Calculated properties

| crystal | space group | case | functional | remark | result | measured |
|---|---|---|---|---|---|---|
| SnAu2BaS4 | C222_1, #20 | - | HSE06 with spin–orbit coupling | - | undoped Seebeck coefficient (a, 600 K) -562 μV/K; undoped Seebeck coefficient (b, 600 K) 105 μV/K; undoped Seebeck coefficient (c, 600 K) 104 μV/K | - |
| Mo2MgCuBa2F14 | C2/c, #15 | - | r2SCAN+U | - | energy above hull 38 meV/atom | - |
| Sc(NH3)Cl3 | P-1 | electrons | HSE06 with spin–orbit coupling | - | highest power factor over relaxation time (600 K) 8.5 ×10¹⁰ W/(m K² s); highest power factor over relaxation time (900 K) 8.6 ×10¹⁰ W/(m K² s) | - |
| GaSr6N5 | P6_3/mcm, #193 | - | HSE06 with spin–orbit coupling | - | undoped carriers of each sign (600 K) 1.1e+15 per cm³ | - |
| Tb3WO9B | P6_3, #173 | W on the Tb site, at the allowed chemical potentials that minimize its formation energy | r2SCAN with HSE06 band edges | - | formation energy with Fermi level at valence band top (charge +3) -7.94 eV; formation energy with Fermi level at valence band top (charge +2) -5.00 eV; formation energy with Fermi level at valence band top (charge +1) -1.24 eV; formation energy with Fermi level at valence band top (charge 0) 2.69 eV; formation energy with Fermi level at valence band top (charge -2) 11.90 eV; formation energy with Fermi level at valence band top (charge -3) 17.66 eV | - |
| PbIn4Sr3 | Cmcm, #63 | hole transport | HSE06 with spin–orbit coupling | - | Seebeck coefficient at 600 K (doping 1e+18 per cm³) 2 μV/K; Seebeck coefficient at 600 K (doping 1e+19 per cm³) 3 μV/K; Seebeck coefficient at 600 K (doping 1e+20 per cm³) 4 μV/K | - |
| Ga2SrBa2As4 | C2/m, #12 | - | r2SCAN with spin–orbit coupling | The undoped crystal's own electrons and holes change the coefficient by 10 μV/K or more up to 10¹⁸ per cm³ at 300 K, up to 10¹⁹ at 600 K and up to 10²⁰ at 900 K, and the second set's often at heavier doping and lower temperature too. Those values hang on the gap, and on giving electrons and holes the same relaxation time. r2SCAN usually makes a gap too narrow. HSE06 gives these bands a gap of 0.44 eV | undoped Seebeck coefficient (best conducting, 300 K) -375 μV/K; undoped Seebeck coefficient (second, 300 K) 243 μV/K; undoped Seebeck coefficient (second, 600 K) 234 μV/K | - |
| SrZnSi | P63/mmc | holes | r2SCAN with spin–orbit coupling | The undoped crystal's own electrons and holes change the coefficient by 10 μV/K or more up to 10²⁰ per cm³ at 300 K, up to 10²⁰ at 600 K and up to 10²¹ at 900 K, and the second set's often at heavier doping and lower temperature too. Those values, of which some even have their sign reversed, hang on the overlap, and on giving electrons and holes the same relaxation time. r2SCAN can close a real gap. HSE06 gives these bands no gap | Seebeck coefficient at 900 K (doping 1e+18 per cm³) -7 μV/K; Seebeck coefficient at 900 K (doping 1e+19 per cm³) -7 μV/K; Seebeck coefficient at 900 K (doping 1e+20 per cm³) -3 μV/K | - |
| Mn2Tb3C6 | P6_3/m, #176 | - | r²SCAN | - | spin wave stiffness 901 meV Å²; exchange stiffness 7.4 pJ/m | - |
| GaInBa2O5 | Imma, #74 | Co incorporated on the Ga sublattice | r2SCAN with HSE06 band edges | - | classical barrier to nonradiative capture (electron capture at charge +1) 0.44 eV | - |
| Mg3CrN3 | Cmcm | - | r2SCAN shifted to the HSE06 gap | - | direct absorption at 589 nm 24 per μm | - |
| PaAuKTe4 | P2_1/m, #11 | 197Au Mössbauer spectroscopy | r2SCAN+rVV10 | - | quadrupole splitting (Au) -2.20 mm/s; field gradient Vzz (Au) -18.5 ×10²¹ V/m²; field gradient's asymmetry (Au) 0.87 | - |
| ZrCl3 | P6_3/mcm, #193 | - | r2SCAN+rVV10 | - | formation energy -2.11 eV/atom | ZrCl3 (phase not stated): formation enthalpy = -179 kcal/mol (single crystal, 298.15 K) |
| Zn2Gd2SbAsO2 | P4mm, #99 | - | r2SCAN with spin–orbit coupling | - | magnetic anisotropy constant -0.21 MJ/m³; magnetic anisotropy energy -0.096 meV per magnetic atom | - |
| MnNi6Ir2 | P-1 | - | r²SCAN | - | field gradient Vzz (Ir) -3.37 ×10²¹ V/m²; field gradient's asymmetry (Ir) 0.84 | - |
| OsNaH2Br8 | C2/m, #12 | - | r2SCAN+rVV10 | - | field gradient's asymmetry (Na) 0.03; field gradient Vzz (Os) -6.80 ×10²¹ V/m²; field gradient's asymmetry (Os) 0.74 | - |
| Ga2Au2ZrMg | P-6m2, #187 | 197Au Mössbauer spectroscopy | r²SCAN | - | quadrupole splitting (Au) 3.18 mm/s; field gradient Vzz (Au) 30.0 ×10²¹ V/m²; field gradient's asymmetry (Au) 0.00 | - |
| Ir2RhTa | P4/mmm, #123 | - | r²SCAN | - | field gradient Vzz (Ir) 4.47 ×10²¹ V/m²; field gradient's asymmetry (Ir) 0.63; quadrupole coupling size (Ir) 88.2 MHz; highest NQR line (Ir) 47.0 MHz | - |
| Si(111) with an Al(111) overlayer | - | - | r2SCAN+rVV10 | this method failed a lab check: work of separation | work of separation 1.91 J/m² | - |
| BaCoRhO6 | P1 | - | r2SCAN+U | - | rms displacement along one axis at 298 K (Ba) 0.099 Å; rms displacement along one axis at 298 K (Co) 0.075 Å; rms displacement along one axis at 298 K (Rh) 0.073 Å; rms displacement along one axis at 298 K (O) 0.100 Å | - |
| monolayer Bi2Te3 on Pd(100) | - | - | r2SCAN+rVV10 with HSE06 band edges | the sheet didn't stay whole; this method failed a lab check: a barrier's change between two contacts, against spectra | electron barrier -0.557 eV; hole barrier 0.995 eV | - |
| RuBaB | P4/nmm, #129 | - | r2SCAN+rVV10 | - | plasma frequency 2.55 eV; rms Fermi velocity 3.42 ×10⁵ m/s; resistivity times mean free path 26.8 ×10⁻¹⁶ Ω m²; lowest plasma frequency 0.18 eV; highest plasma frequency 3.12 eV; resistivity times mean free path along best axis 17.9 ×10⁻¹⁶ Ω m² | - |
| BaRhS2O8 | P-1, #2 | - | r²SCAN | - | electron density of states mass 14 m_e; effective density of conduction states at 300 K 1.3e+21 per cm³; distance to the next conduction band of its spin 0.08 eV; hole mass 18 m_e; hole density of states mass 11 m_e; effective density of valence states at 300 K 9e+20 per cm³ | - |
| BaHfB2O6 | R-3c, #167 | Hf on the Ba site | r2SCAN with HSE06 band edges | - | transition level below conduction band (-3/-4) 0.38 eV | - |